Simulation summary

GGA-PBEsol run on polar orthorhombic HfO₂ (space group Pca2₁), (111) film at +3% biaxial strain, single domain, axis 1 the long one and 3 along the polarization as counted from fluorite (remark: not checked against measurements) finished: stiffness coefficient C11 = 242 GPa, stiffness coefficient C22 = 363 GPa, stiffness coefficient C33 = 364 GPa, stiffness coefficient C23 = 103 GPa, stiffness coefficient C13 = 55 GPa, stiffness coefficient C12 = 78 GPa